DFT results

## hexagonal U5Si3O (P6_3/mcm), species: H2O
DFT-r2SCAN results
energy given off on taking up H2O: 4.64 eV per molecule
mass that the first step takes up as H2O: 1.4 %

## rhombohedral RbYO2 (R-3m), species: H2O
r²SCAN+rVV10 results
energy given off on taking up H2O: 1.68 eV per molecule
mass that the first step takes up as H2O: 4.4 %